Calculated properties

Ti2Ta2O9 (space group C2/m) by r²SCAN → shear modulus 56 GPa
CdZnAs4 (space group Pc) by r²SCAN+rVV10 → shear modulus 28 GPa, Young's modulus 72 GPa
Ca3GeN3 (space group R-3) by r²SCAN → shear modulus 56 GPa, Young's modulus 137 GPa
Ru1 Se2 Si2 (space group P21/c, No. 14) by r²SCAN+rVV10 → shear modulus 84 GPa, Young's modulus 205 GPa
Ta9Os8AuSn3Sb6 (space group P31m) by r²SCAN → shear modulus 80 GPa, Young's modulus 211 GPa
Be1 Li6 O4 (space group Pmmn, No. 59) by r²SCAN → shear modulus 70 GPa, Young's modulus 167 GPa
Li1 N1 Ru8 (space group P3m1, No. 156) by r²SCAN → shear modulus 116 GPa, Young's modulus 299 GPa
Ge1 K1 Nb1 O5 (space group P-1, No. 2) by r²SCAN+rVV10 → shear modulus 53 GPa, Young's modulus 127 GPa
F2 Mg1 (space group Pnma, No. 62) by r²SCAN+U → shear modulus 30 GPa, Young's modulus 71.5 GPa; vs measured: F2 Mg1 (P42/mnm): shear modulus = 53.9 GPa, Young's modulus = 139 GPa
Al2 Mg1 O10 Si3 (space group P-1, No. 2) by r²SCAN → shear modulus 129 GPa, Young's modulus 313 GPa
Ir1 Mg2 O6 Ru1 (space group R3, No. 146) by r²SCAN → shear modulus 92 GPa, Young's modulus 242 GPa
Ga2 H2 Mg2 O6 Se2 W1 (space group P3m1, No. 156) by r²SCAN+rVV10 → shear modulus 30 GPa, Young's modulus 78 GPa
Cu5 Fe1 S9 Zn3 (space group P31m, No. 157) by r²SCAN → shear modulus 25 GPa, Young's modulus 69 GPa
As3 Sc4 (space group I-43d, No. 220) by r²SCAN → shear modulus 48 GPa, Young's modulus 123 GPa
Ge2 Ni1 O36 Sr18 Ti6 (space group Fmmm, No. 69) by r²SCAN → shear modulus 82 GPa, Young's modulus 204 GPa
Bi1 Nb7 (space group Im-3m, No. 229) by r²SCAN → shear modulus 59 GPa, Young's modulus 158 GPa
ordered Mg0.4Zn0.6TiO3 (space group Cc, No. 9) by r²SCAN+U → shear modulus 86 GPa, Young's modulus 224 GPa
Hf1 Sn1 Te3 (space group Fddd, No. 70) by r²SCAN → shear modulus 18 GPa, Young's modulus 43 GPa
As1 Ge2 Mg4 Ni6 O16 (space group R-3m, No. 166) by r²SCAN+U → shear modulus 83 GPa, Young's modulus 213 GPa
C1 Hf1 Ta1 W2 (space group P4/mmm, No. 123) by r²SCAN → shear modulus 122 GPa, Young's modulus 316 GPa
C3 Ca1 Li3 Mg2 P3 (space group P-3m1, No. 164) by GGA-PBEsol → shear modulus 43 GPa, Young's modulus 106 GPa
Cl2 O1 Pd2 (space group I41/amd, No. 141) by r²SCAN → shear modulus 13 GPa, Young's modulus 37 GPa
Co2AlB2 (space group Cmmm) by r²SCAN → shear modulus 118 GPa, Young's modulus 303 GPa
L21 Fe2HfSi by r²SCAN → shear modulus 137 GPa, Young's modulus 343 GPa
Be4 C3 Mo1 (space group P63/mmc, No. 194) by r²SCAN → shear modulus 248 GPa, Young's modulus 560 GPa
Cu1 Na1 Si1 (space group Pnma, No. 62) by r²SCAN → shear modulus 43 GPa, Young's modulus 107 GPa
half-Heusler LuPtSb by r²SCAN+rVV10 → shear modulus 58 GPa, Young's modulus 150 GPa
Ca2 F2 Mg1 Si1 (space group P63/mmc, No. 194) by r²SCAN → shear modulus 28 GPa, Young's modulus 71 GPa
α-VO(SO4) (space group P4/n) by r²SCAN+U+rVV10 → shear modulus 57 GPa, Young's modulus 131 GPa
Al1 As1 by r²SCAN → shear modulus 45 GPa, Young's modulus 113 GPa; vs measured: shear modulus = 42.4 GPa, Young's modulus = 116 GPa
Eu1 In4 Ni1 (space group Cmcm, No. 63) by r²SCAN → shear modulus 34 GPa, Young's modulus 86 GPa
B1 C2 Si1 (space group F-43m, No. 216) by r²SCAN → shear modulus 45 GPa, Young's modulus 121 GPa